Crystal & Space group & Functional & K$_{0}$ [GPa] \\
\hline
AlB$_{4}$As$_{5}$ & R3m & PET-MAD-S 1.6 (machine-learned potential) & 109 \\